## adsorbate-free Cu(111), surface Cu atom (bonded to 9 Cu, and to C of the adsorbate; level with the adsorbate-free surface's top heavy atom; one of 5 alike) beside the adsorbed product of the step CCTBA → CO* + C11H10Co2O5* (CCTBA dissociates at its Co-C bond), surface coverage 1.14 nm⁻²
r2SCAN+rVV10 results
remark: the product may have lower forms
Cu-Cu bond length (min): 2.49 Å
upper end of the Cu–Cu bond-length range: 2.53 Å
interatomic distance of the Cu-C bond (substrate to adsorbate): 2.01 Å

## a-Al₂O₃ on a-InGaZnO₄, added F atom (bonded to 1 Al at 1.76 Å and 1 In at 2.28 Å with an angle of 134°; 0.4 Å into the amorphous Al2O3 from the interface) at an O vacancy with added H and F (charge +2; 0.1 Å into the amorphous Al2O3 from the interface) in a stack
HSE06 results
remark: one small model of the interface; includes a wider rearrangement of the stack
ground-state F partial charge from intrinsic atomic orbitals: -0.51 e

## hydroxylated (111)-oriented slab of bixbyite In₂O₃ with 3.4 bridged OH groups per nm², Si atom (in C4H12NSi; bonded to 2 H and N, and to O of the surface) of the adsorbed product of the step O-H* + SiH2(NEt2)2 → O-SiH2(NEt2)* + HNEt2, surface coverage 0.56 nm⁻²
r2SCAN on r2SCAN+rVV10 geometries results
remark: the product may have lower forms
ground-state q_Bader(Si): 2.89 e
Bader charge on Si in the core-hole state, including the charge of the hole: 2.47 e
gain in QTAIM electron population of the adsorbate due to the core hole (exaggerates the charge transfer): 0.36

## additional titanium atom in the amorphous Si₃N₄ matrix, defect charge +3, E_F at mid-gap, mean over cells (lowest-energy site in each)
HSE06 on r2SCAN geometries results
remark: not checked against measurements; a learned potential made the glass; the guest binds to a flaw of the glass in some cells
solution energy relative to a free Ti atom: -3.98 eV

## gas-phase addition reaction of RuO₄ with HF giving RuO₃(OH)F
CCSD(T)//ωB97X-D3(BJ) results
remark: not checked against measurements; a species has a lower, rearranged form
enthalpy of reaction at 298 K: 88.6 kJ/mol

## layered hexagonal (held flat) GaN with Be on 8.33% of the cation sites and Ge on 8.33% of the cation sites, stress-free, one quasi-random Ga40Be4Ge4N48 cell
PBEsol results
remark: not checked against measurements
a-axis lattice constant: 3.257 Å
c-axis lattice parameter: 4.761 Å

## dissociation of adsorbed SiF₂CH₃ into adsorbed SiFCH₃ and F on Mo/Si-terminated tetragonal MoSi₂(110)
r2SCAN+rVV10//rev-vdW-DF2 results
remark: not checked against measurements
ΔE of reaction with adsorbates at infinite separation: 0.62 eV

## otherwise bare Ge(001)-(2×1), reaction H* + Br* → HBr(g) (recombinative desorption) at neighbouring atoms of two dimers in one row (Ge-H and Sn-Br), 2.56 nm² slab cell
rev-vdW-DF2//r2SCAN+rVV10 results
remark: r2SCAN+rVV10 missed its lab check on barriers; no saddle was found
ΔE‡: 1.51 eV

## alpha-quartz SiO2 in P3221, Al on Si's site next to interstitial H, net spin 0 μB at charge 0 and 1 μB at charge -1
r²SCAN results
remark: one charge is never the lowest (negative U); this method missed its lab check
(0/1-) charge transition level above the VBM: 6.21 eV
(0/1-) charge transition level below the CBM: 0.40 eV

## CuCl(110), ligand transfer Cl* + Si(CH3)3(NMe2) → NMe2* + SiCl(CH3)3, which hands NMe2 to a top Cu atom (originally bonded to 3 Cl), 1.60 nm² cell
rev-vdW-DF2//r2SCAN+rVV10 results
remark: not checked against measurements; other bonds change too; the product has a lower form; the whole slab distorted, so it may not be the real surface
ΔE_rxn (separated reactants → separated products): 1.09 eV
product desorption energy: 0.85 eV

## otherwise unpassivated InP(110) surface, reaction H2(g) + CH3* → H* + CH4(g) (exchange with a surface group; the molecule's H atom bonds to the surface group's C atom, and the rest of the molecule stays on the surface) at a surface In atom, H on an adjacent P, 1.47 nm² surface cell
r2SCAN+rVV10 results
remark: not checked against measurements
E_a from the adsorbed state: 1.21 eV
transition state energy with respect to the isolated reactants: 1.11 eV
ΔE‡_rev (adsorbed products): 1.46 eV
maximum uphill energy along the full pathway through desorption, from any state to any later one: 1.21 eV

## TaC in No. 225, Ta-site Sc
r²SCAN results
partial charge on scandium from Bader analysis: 1.70 e
magnetic moment on the Sc atom: 0 μB
relaxation volume: 1.3 Å³
nearest Sc–C separation: 2.26 Å